CdZrF6 [Fm-3m], (001) surface, 4.2 Å film
functional: HSE06
surface energy γ: 0.33 J/m2

PbSnS2(100) surface [Pmmn], film thickness 4.1 Å
functional: HSE06
remark: doubtful: it includes the strain energy of another functional's geometry
surface energy γ: 0.06 J/m2

Ag2Cu3(110) surface [P4/nmm], film thickness 8.1 Å
functional: PET-OMAD-S (machine-learned potential)
surface energy γ: 1.42 J/m2

Heusler MnFe2Al [Fm-3m], (110) surface, 4.0 Å film
functional: r2SCAN+rVV10
remark: not the ground state; doubtful: it includes the strain energy of another functional's geometry
surface energy γ: 2.52 J/m2

Hf6C3N2O(100) surface [C2/m], film thickness 6.8 Å
functional: MS-B86bl
remark: doubtful: it includes the strain energy of another functional's geometry
surface energy γ: 1.89 J/m2

CuGaTe2 [P3m1], (11-20) surface, 4.2 Å film
functional: PBEsol
surface energy γ: 0.27 J/m2

Ta4Co5 [I4/mmm], (100) surface, 8.0 Å film
functional: r2SCAN
remark: doubtful: it includes the strain energy of another functional's geometry
surface energy γ: 3.28 J/m2

AgInSn(11-20) surface [R3m], film thickness 8.4 Å
functional: optB88-vdW
remark: doubtful: it includes the strain energy of another functional's geometry
surface energy γ: 0.38 J/m2

Rb2PdI6 [I4/m], (101) surface, 12.7 Å film
functional: r2SCAN
surface energy γ: 0.08 J/m2

AgNiO2(100) surface [C2/m], film thickness 10.4 Å
functional: PBEsol
remark: doubtful
surface energy γ: 0.33 J/m2

MgAc2O4(100) surface [I4/mmm], film thickness 7.9 Å
functional: MACE-MPA-0 (machine-learned potential)
surface energy γ: 0.92 J/m2

HfMoN2(100) surface [Pnma], film thickness 10.9 Å
functional: HSE12s
remark: doubtful: it includes the strain energy of another functional's geometry
surface energy γ: 3.45 J/m2

TaNb2Mo3(110) surface [P4/mmm], film thickness 4.5 Å
functional: r2SCAN
surface energy γ: 2.82 J/m2

Ra2SrPo3 [P-3m1], (10-10) surface, 13.1 Å film
functional: HISS
remark: doubtful: it includes the strain energy of another functional's geometry
surface energy γ: 0.67 J/m2

VIr5 [Cmmm], (100) surface, 3.8 Å film
functional: r2SCAN
surface energy γ: 3.30 J/m2

Sc6Ru5Ge [Immm], (001) surface, 20.2 Å film
functional: PBEsol
surface energy γ: 2.23 J/m2

Sr2Ca [I4/mmm], (110) surface, 8.7 Å film
functional: AM05
remark: doubtful: it includes the strain energy of another functional's geometry
surface energy γ: 0.55 J/m2

ScNbB3(001) surface [Cmcm], film thickness 7.8 Å
functional: PBEsol
surface energy γ: 3.52 J/m2

CoPt2Ni3(10-10) surface [P-3m1], film thickness 4.6 Å
functional: HSE06
remark: doubtful: it includes the strain energy of another functional's geometry
surface energy γ: 1.82 J/m2

WInO4(010) surface [P21/c], film thickness 7.2 Å
functional: r2SCAN+rVV10
surface energy γ: 1.27 J/m2

LaCuAuGe2(100) surface [I-4m2], film thickness 8.5 Å
functional: TM
remark: doubtful: it includes the strain energy of another functional's geometry
surface energy γ: 1.48 J/m2

Au5Cu3(110) surface [P4/mmm], film thickness 4.0 Å
functional: r2SCAN
surface energy γ: 1.24 J/m2

ZrCoGe(010) surface [Pnma], film thickness 9.7 Å
functional: r2SCAN+rVV10
surface energy γ: 2.54 J/m2

BaCaCuO3(100) surface [C2/m], film thickness 6.2 Å
functional: PBEsol
surface energy γ: 0.58 J/m2

Pu2Ni2Sn(100) surface [P4/mbm], film thickness 3.5 Å
functional: HISS
remark: not the ground state; doubtful: it includes the strain energy of another functional's geometry
surface energy γ: 1.02 J/m2

ScNiAlN [P4/nmm], (100) surface, 6.6 Å film
functional: r2SCAN+rVV10
surface energy γ: 1.88 J/m2

SnHgS2 [P-3m1], (11-20) surface, 10.9 Å film
functional: SOGGA
remark: doubtful: it includes the strain energy of another functional's geometry
surface energy γ: 0.33 J/m2

UN2 [Fm-3m], (111) surface, 18.1 Å film
functional: LDA+SOC
surface energy γ: 1.40 J/m2

BeCd4SSe4(11-20) surface [R3m], film thickness 6.2 Å
functional: PET-OMAD-S+D3(BJ) (machine-learned potential)
surface energy γ: 0.56 J/m2

Sc3NiAl5 [P-62m], (10-10) surface, 17.3 Å film
functional: SG4
remark: doubtful: it includes the strain energy of another functional's geometry
surface energy γ: 1.71 J/m2

ScBiO3(001) surface [P21/c], film thickness 15.0 Å
functional: r2SCAN
surface energy γ: 0.50 J/m2

ScCoNiGe2(100) surface [I-4m2], film thickness 5.7 Å
functional: PBEsol
surface energy γ: 1.91 J/m2